- Pt$_{2}$AgSe$_{4}$ (platinum silver selenide) (P2/m, No. 10), Cl replacing Se (Cl$_{Se}$) (next to 1 Ag and 3 Pt), 1 in 16: mBEEF (remark: doubtful: it includes the strain energy of another functional's geometry) substitution energy E$_{sub}$ 0.8 eV
- ZrSbSe(100) (Immm, No. 71), 3.8 Å film: DFT-r2SCAN DOS near E$_{F}$ (about ±0.2 eV) 0.221 states/eV per atom
- C15 LaRh$_{2}$ (Fd-3m, No. 227), Fe replacing Rh (Fe$_{Rh}$), 1 in 16: DFT-HSE06 spin polarization near E$_{F}$ -4.96 %, total spin magnetic moment of the cell 3.654 Bohr magnetons, highest spin magnetic moment among all atomic sites 3.492 Bohr magnetons
- Cu2HgSnS4 (I-42m), Si substituting for S, 6.25% Si: DFT-r2SCAN calculated energy separation between the highest filled and lowest empty states 0.000 eV
- MgTl$_{2}$SnTe$_{4}$ (magnesium thallium tin telluride) (I-42m, No. 121), neutral Sn-site vacancy (V$_{Sn}$), 32-atom cell: DFT-HSE06 average outward movement of the atoms coordinating the defect site -0.622 angstrom, greatest distance moved by any host atom 3.150 angstrom
- HgGa$_{4}$Sb$_{4}$Se (R3m, No. 160), Al replacing Ga (Al$_{Ga}$) (site 4 of 4), 1 in 16: PET-OMAD-S+D3(BJ) (machine-learned potential) substitution energy E$_{sub}$ 0.1 eV
- Fe$_{5}$Ge$_{3}$ (iron germanide) (Im-3m, No. 229): TM net magnetic moment μ 0.5 μB per atom [measured: Fe5Ge3 (B8_2, P63/mmc): saturation moment per atom 1 μB (0 K)]
- CdAl$_{2}$SnO$_{6}$ (cadmium aluminum tin oxide) (R3, No. 146), neutral antisite Cd on the Al sublattice (Cd$_{Al}$) (site 1 of 2), 40-atom cell, from the pure elements: TPSS (remark: doubtful: it includes the strain energy of another functional's geometry) E$_{form}$ 8.2 eV
- FeCo2Ni2 (R-3m), (10-11) surface, 8.5 Å film: DFT-PBEsol specific surface energy 2.8 J/m2
- KCrSeTe (R3m, No. 160), neutral Se-site vacancy (V$_{Se}$), 28-atom cell: DFT-r2SCAN total spin magnetic moment of the cell 23 Bohr magnetons, highest spin magnetic moment among all atomic sites 3.549 Bohr magnetons
- HgZn$_{4}$S$_{2}$Te$_{3}$ (Cm, No. 8): DFT-HSE06 a 13.98 angstrom, unit cell dimension b 4.193 angstrom, lattice parameter c 10.29 angstrom, mass density 5.782 g cm⁻³, average distance from each atom to its closest neighbor 2.475 angstrom, interaxial angle β in the conventional cell 120.0 degrees
- PdNiSb (palladium nickel antimonide) (F-43m, No. 216), (110) face, 4.1 Å film: DFT-HSE06 DOS near E$_{F}$ (about ±0.2 eV) 0.344 states/eV per atom
- intermetallic YbPdZn (Pnma, No. 62): DFT-r2SCAN (remark: doubtful: the average over energy may be far from the value at the Fermi level itself, and can even change the other way) DOS near E$_{F}$ (about ±0.4 eV) 3.624 states/eV per atom
- intermetallic MnGa$_{12}$ (Im-3, No. 204): DFT-HSE06 (remark: doubtful: it includes the strain energy of another functional's geometry) formation energy from the elements 0.1 eV per atom
- intermetallic TiNb$_{3}$(110) (Fm-3m, No. 225), 18.4 Å film: OFR2 (remark: doubtful: it includes the strain energy of another functional's geometry) specific surface energy 2.1 J/m2
- Pd2In (C2/m), (110) surface, 7.4 Å film: DFT-r2SCAN DOS near E$_{F}$ (about ±0.2 eV) 0.463 states/eV per atom
- K4AgCl5 (I4), (110) surface, 13.5 Å film: DFT-HSE06 CBM depth below vacuum 1.1 eV
- tetragonal hafnium oxide, vanadium replacing Hf, 25% V: B1WC calculated largest eigenvalue gap in the neighborhood of the Fermi level 2.088 eV, calculated energy separation between the highest filled and lowest empty states 2.088 eV, total spin magnetic moment of the cell 1 Bohr magnetons, highest spin magnetic moment among all atomic sites 0.937 Bohr magnetons [measured: undoped HfO2 (amorphous): band gap 5.7 eV (electron energy loss spectroscopy)]
- intermetallic TiFePt$_{2}$(100) (I4/mmm, No. 139), 5.8 Å film: EAM (force field) specific surface energy 2.3 J/m2
- intermetallic TaW$_{2}$Mo$_{4}$ (I4mm, No. 107), neutral antisite W on the Ta sublattice (W$_{Ta}$), 35-atom cell: rev-vdW-DF2 DOS near E$_{F}$ (about ±0.4 eV) 0.502 states/eV per atom
- intermetallic Ir$_{4}$Cu(101) (I4/m, No. 87), 9.6 Å film: DFT-PBEsol work function 5.0 eV
- Ru4Co, (0001) film, about 11 Å thick ({111} on the underlying cubic axes), with Fe for the outermost Ru: DFT (LDA) (remark: doubtful) net magnetic moment μ 0.4 μB per atom
- intermetallic Mg$_{2}$Au$_{9}$Ag (P4/mmm, No. 123), neutral interstitial Ag (Ag$_{i}$), 48-atom cell, from the pure elements: SevenNet-l3i5 (machine-learned potential) E$_{form}$ 2.7 eV
- GeSi$_{5}$(010) (P2$_{1}$/m, No. 11), 7.7 Å film, hydrogen-capped: r2SCAN+rVV10 calculated E$_{g}$ (direct) 1.408 eV